First-principles data

Crystal, Space group, Case, Functional, Remark, Computed band gap [eV]
Li2LuAlO4, I-42m, -, HSE03, -, 6.26
WN2, P-6m2, +2.4% biaxial strain in the (10-10) plane, N12-SX, -, 1.51
S2 Se2 Sn1 W1, "R3m, No. 160", -, DFT-HSE06, doubtful, 0.29
Ge4 Mg2 S3 Se3, "Cm, No. 8", -, HISS, -, 1.49
C1 In1 La1 N2 O2, "P3m1, No. 156", at the lattice parameters of LaYCN₂O₂, DFT-HSE06, -, 3.23
As1 B3 In1 N3, "P3m1, No. 156", -, HSEsol, -, 0.00
C4 Mg1 N4 Pb1 S4, "I4̄, No. 82", at the lattice parameters of MgHgC₄N₄S₄, evGW@r²SCAN, -, 4.76
AgTl3P2Se2, P-4m2, -, DFT-HSE06, "doubtful: the run may have ended in a false, metastable or unconverged electronic or spin state", 0.15
Ca1 Cd2 Na2 Te4, "C2/m, No. 12", -, DFT-HSE06, -, 1.93
Al1 Cu2 Pt2, "I4/mmm, No. 139", -, WC, -, 0.00
Zr2N, I41/amd, -, DFT-HSE06, -, 0.00
BaReN3, Cmcm, on the lattice of BaMnN3, DFT (LDA), -, 0.00
TaNb2Au6Ga3, Cmmm, -, HSEsol, -, 0.00
half-Heusler titanium cobalt antimonide, -, +0.75% biaxial strain parallel to (001), DFT-r2SCAN, -, 1.16
Al1 In1 N4 Sc2, "C2/m, No. 12", "-2.4% strain along [100], no Poisson relaxation", rSCAN, -, 1.92
Ge5SSe3Te, R3m, at 1.5 GPa, DFT-HSE06, -, 0.64
Sc₂O₂S (scandium oxysulphide), "P3̄m1, No. 164", "-4.5% strain along [0001], no Poisson relaxation", DSH, -, 4.21
BSe, P-3m1, -, evGW0@r²SCAN, -, 3.13
Ca2BiBr, R-3m, on the lattice of Ca2BiI, DFT-HSE06, -, 1.17
Ag4S3, I41/amd, -, DFT-HSE06, -, 0.00
Cs1 K1 Pd1 Si2, "P6̄m2, No. 187", -, DFT-HSE06, -, 0.98
Rb3InH6, Fm-3m, -, TASK, -, 3.80
2H-copper aluminum dioxide, "P6₃/mmc, No. 194", -1.5% [11̄00] uniaxial strain, DD-RSH-CAM, -, 4.29
Cu4ZrS4, I-42m, +1.6% biaxial strain in the (110) plane, DFT-HSE06, -, 2.86
S2 Se1 Si1 Y4, "P2/m, No. 10", -, DFT-r2SCAN, -, 0.00
Ag1 Ga1 Hg2 S4, "I4̄2m, No. 121", -1% biaxial strain parallel to (001), DFT-PBEsol, doubtful: the gap is so narrow that the bands may be crossed or inverted, 0.13
Cd1 Mg1 O2, "R3m, No. 160", under 8 GPa pressure, evGW@r²SCAN, -, 2.86
Ir3 Zn1, "I4/mmm, No. 139", -, HISS+SOC, -, 0.00
La1 Re1 Si2, "Cmcm, No. 63", -, DFT-r2SCAN, -, 0.00
Al1 Sn1 Zr6, "P4/mmm, No. 123", -, DFT (LDA), -, 0.00
Cd2 O1 Se1, "Cm, No. 8", -, DFT-HSE06, -, 0.92
Al1 Mo2 W1, "Ama2, No. 40", -, SCAN, -, 0.00